Computed values

r2SCAN run on interstitial Cl at the SiO₂/Si(001) interface, rough model, 1.69×10¹⁴ per cm² (remark: another sort of site lies lower; energies inside the insulator are largely the cost of charging the slab; a lone dopant may differ; an idealized interface; this method failed its lab check) finished: energy relative to the main interface site (as an interstitial, in the interior of Si) = 2.52 eV, energy relative to the main interface site (as an interstitial, in the interface) = 0.00 eV, energy relative to the main interface site (in place of O, in the interface) = -0.55 eV, energy relative to the main interface site (as an interstitial, in the interior of SiO2) = 1.09 eV, energy relative to the main interface site (in place of O, in the interior of SiO2) = 0.68 eV
r2SCAN run on substitutional Ge impurity (Al or In site) at the In₀.₅Al₀.₅As/InP(001) interface, 1.43×10¹⁴ per cm² finished: energy relative to the main interface site (in place of Al, in the interior of In0.5Al0.5As) = 0.06 eV, energy relative to the main interface site (in place of In, in the interior of In0.5Al0.5As) = 0.00 eV
r2SCAN run on substitutional Se on Ge or Si sites at the Ge/Si(111) interface, 1.95×10¹⁴ per cm² finished: energy relative to the main interface site (in place of Ge, in the interior of Ge) = 0.18 eV
r2SCAN run on Si→S substitution at the MoSi₂(110)/Si(001) junction interface, 1.12×10¹⁴ per cm² (remark: a lone dopant may differ; an idealized interface; this method failed its lab check) finished: energy relative to the main interface site (in place of Si, in the interior of Si) = 1.98 eV, energy relative to the main interface site (in place of Si, in the seventh atomic layer of Si) = 2.13 eV, energy relative to the main interface site (in place of Si, in the third atomic layer of Si) = 0.00 eV, energy relative to the main interface site (in place of Si, in the first atomic layer of Si) = 0.44 eV, energy relative to the main interface site (in place of Si, in the first atomic layer of MoSi2) = 0.25 eV, energy relative to the main interface site (in place of Si, in the interior of MoSi2) = 2.51 eV
r2SCAN run on B_Ge or B_Si at the interface between Si and the Si₀.₇₅Ge₀.₂₅(001) substrate, 1.66×10¹⁴ per cm² (remark: the alloy is an ordered stand-in) finished: energy relative to the main interface site (in place of Si, in the interior of Si0.75Ge0.25) = 0.01 eV, energy relative to the main interface site (in place of Ge, in the interior of Si0.75Ge0.25) = 0.01 eV, energy relative to the main interface site (in place of Ge, in the sixth atomic layer of Si0.75Ge0.25) = 0.02 eV, energy relative to the main interface site (in place of Si, in the third atomic layer of Si0.75Ge0.25) = 0.00 eV, energy relative to the main interface site (in place of Si, in the second atomic layer of Si0.75Ge0.25) = 0.01 eV, energy relative to the main interface site (in place of Si, in the first atomic layer of Si0.75Ge0.25) = 0.06 eV
HSE06 run on Li as an interstitial at the interface of Si0.5Ge0.5 on Ge(001), 1.55×10¹⁴ per cm² (remark: the alloy is an ordered stand-in) finished: energy relative to the main interface site (as an interstitial, in the interior of Ge) = 0.06 eV, energy relative to the main interface site (as an interstitial, in the interface) = 0.00 eV, energy relative to the main interface site (as an interstitial, in the interior of Si0.5Ge0.5) = -0.10 eV
r2SCAN run on In in place of Ga at the interface of Pd(001) on GaAs(001), 1.56×10¹⁴ per cm² (remark: an idealized interface; this method failed its lab check on Si and Ge) finished: energy relative to the main interface site (in place of Ga, in the interior of GaAs) = 0.09 eV, energy relative to the main interface site (in place of Ga, in the seventh atomic layer of GaAs) = 0.07 eV, energy relative to the main interface site (in place of Ga, in the third atomic layer of GaAs) = 0.00 eV, energy relative to the main interface site (in place of Ga, in the first atomic layer of GaAs) = 0.14 eV
r2SCAN run on Ge substituting for Si at the type-A NiSi₂(111)/Si(111) interface, 1.95×10¹⁴ per cm² (remark: an idealized interface; this method failed its lab check) finished: energy relative to the main interface site (in place of Si, in the interior of NiSi2) = 0.48 eV
HSE06 run on substitutional Sb impurity (As or P site) at the In₀.₅Ga₀.₅P/GaAs(001) interface, 1.56×10¹⁴ per cm² finished: energy relative to the main interface site (in place of As, in the interior of GaAs) = 0.00 eV, energy relative to the main interface site (in place of As, in the third atomic layer of GaAs) = 0.00 eV, energy relative to the main interface site (in place of As, in the first atomic layer of GaAs) = 0.05 eV, energy relative to the main interface site (in place of P, in the interior of In0.5Ga0.5P) = 0.13 eV
r2SCAN run on Al substituting for Si at the type-A CoSi₂(111)/Si(111) interface, 1.95×10¹⁴ per cm² (remark: the contact is strongly strained; an idealized interface; this method failed its lab check) finished: energy relative to the main interface site (in place of Si, in the third atomic layer of CoSi2) = 0.29 eV, energy relative to the main interface site (in place of Si, in the interior of CoSi2) = 0.50 eV
HSE06 run on Ge→Ga substitution at the NiGe(212)/Ge(001) junction interface, 1.55×10¹⁴ per cm² (remark: the contact is strongly strained; an idealized interface; the same calculation in r2SCAN failed its lab check) finished: energy relative to the main interface site (in place of Ge, in the interior of Ge) = 0.71 eV, energy relative to the main interface site (in place of Ge, in the third atomic layer of Ge) = 0.32 eV, energy relative to the main interface site (in place of Ge, in the second atomic layer of NiGe) = 0.00 eV, energy relative to the main interface site (in place of Ge, in the interior of NiGe) = 0.15 eV
r2SCAN run on substitutional In impurity (Al or Ga site) at the Al₀.₅Ga₀.₅As/GaAs(001) interface, 1.56×10¹⁴ per cm² finished: energy relative to the main interface site (in place of Al, in the interior of Al0.5Ga0.5As) = 0.03 eV, energy relative to the main interface site (in place of Ga, in the interior of Al0.5Ga0.5As) = -0.02 eV